Calculated properties

- ordered In0.25Ga0.75N (Pmm2, No. 25): GFN1-xTB (tight binding) isotropic shear modulus μ (Hill approximation) 46.38 GPa, Young's modulus (Voigt–Reuss–Hill average) 119.3 GPa, Hill-averaged Poisson ratio 0.286, empirical-model Hv 7.004 GPa, polycrystalline longitudinal sound velocity 5.207 km/s, polycrystalline shear wave velocity 2.850 km/s
- CrIn2Se2S2 (Imma), spins ferromagnetic: r²SCAN a-axis lattice constant 7.818 angstrom, b-axis length 7.972 angstrom, c-axis length 10.61 angstrom, mass per unit volume 5.062 g cm⁻³, mean nearest-neighbour distance 2.547 angstrom